Computed values

r2SCAN run on missing oxygen atom with 2 added hydrogen atoms near the Si(001)/Si₄O₅N₂ interface, depth in a-Si₄O₅N₂ = 4.7 Å, relative to interface 1 (remark: one site in one model; its depth differs with its charge; not checked against measurements) finished: binding energy (positive if bound) relative to 2 separate atoms of interstitial H 4.3 Å into the amorphous Si4O5N2 (Fermi level at mid-gap of Si) = 5.15 eV, binding energy (positive if bound) relative to 2 separate atoms of interstitial H 4.3 Å into the amorphous Si4O5N2 (Fermi level at the CBM of Si) = 4.39 eV